According to DFT (r2SCAN), a-InGaZnO (In:Ga:Zn = 2:1:1) with one O atom replaced by N (charge 0, with N bonded to Zn at 1.95 Å, In at 2.09 Å, In at 2.16 Å, In at 2.35 Å) (remark: a learned potential made the glass) has a Bader charge of that N of -1.23 e.

At the DFT (r2SCAN) level, an Ir-for-Ga substitution (Ir$_{Ga}$) in wurtzite GaN (spin-polarized, total moment 2 μB at charge state 0 and 3 μB at charge state -1) (remark: such energies were too low in their lab check) shows a vertical photoionization energy (electron release from charge -1) of 0.88 eV and a vertical emission energy if radiative (hole capture at charge -1) of 1.49 eV.